DFT results

[DFT-r2SCAN] BaAmO3 (Imma): mean electron effective mass = 2.60 electron masses
[DFT-r2SCAN] Sr3Al2NpO9 (P-3m1): mean electron effective mass = 25.00 electron masses
[r²SCAN+rVV10] CuInBr4 (P-42c): mean electron effective mass = 0.39 electron masses
[r²SCAN+rVV10] Li2SrCaCl6 (R3): mean electron effective mass = 0.48 electron masses
[r²SCAN+rVV10] C5H10N7NaO2 (P-1): mean electron effective mass = 11.00 electron masses
[r²SCAN+rVV10] Ac2NTeF (I-4m2): mean electron effective mass = 0.49 electron masses
[r²SCAN+U] LiFeSi2O6 (C2/c): mean electron effective mass = 26.00 electron masses
[r²SCAN+rVV10] C18H14N4 (P-1): mean electron effective mass = 5.10 electron masses